DFT results

Q: What does ωB97M-V/C-PCM//B3LYP-D4 give for Si–N bond cleavage in the silicon nitride cluster model Si(NH2)3-N(SiH3)2 by HF with H3PO4 in aqueous solution (microsolvated by 3 additional H2O, c(preassociated etchant) = 1 mol/L, associative path) (remark: this method missed its lab check)?
A: The free energy of the third transition state (Si–O bond forming, hydrogen transfer) with respect to the isolated reactants at 25 °C is -41.8 kJ/mol and the Gibbs free energy of the third intermediate (adduct) relative to the separated reactants at 25 °C is -137.8 kJ/mol.

Task: estimate the ωB97M-V/SMD//B3LYP-D4 result for the reaction of HCl with the germanium silicate model compound GeF3-OSi(OH)3 to break the Ge–O bond under aqueous conditions (microsolvated by 3 additional H2O, c(preassociated etchant) = 1 mol/L, associative path) (remark: this method missed its lab check; in ωB97M-V/SMD it lies below a neighboring minimum, so is no barrier from that side).
Answer: relative Gibbs energy of the third transition state (hydrogen transfer, 25 °C, separated reactants = 0) -37.9 kJ/mol and free energy of the H-transfer transition state TS4 relative to the isolated reactants at 25 °C -26.6 kJ/mol